TiRuRh$_{2}$ (space group P4/mmm, tetragonal); PBEsol; B$_{0}$ 265 GPa
CaCd$_{4}$Zn$_{2}$ (space group I4/mmm, tetragonal); MACE-MPA-0 (machine-learned potential); B$_{0}$ 40 GPa
Y4C2SSe (space group P-6m2); PBEsol; B$_{0}$ 109 GPa
ordered CoPSe$_{0.5}$S$_{0.5}$ (space group P2$_{1}$, monoclinic); PBEsol+U; B$_{0}$ 158 GPa
Cr3Si-type Mo$_{3}$Pt; PBEsol; B$_{0}$ 292 GPa
CsBrCl$_{2}$ (space group R$\bar{3}$m, rhombohedral); r2SCAN; B$_{0}$ 13 GPa
Pb$_{2}$CoZnO$_{2}$Se$_{2}$ (space group P3m1, trigonal); PBEsol (remark: not the ground state); B$_{0}$ 65 GPa
Cu$_{2}$ZnGeTe$_{2}$S$_{2}$ (space group Fmm2, orthorhombic); SevenNet-0 (machine-learned potential); B$_{0}$ 55 GPa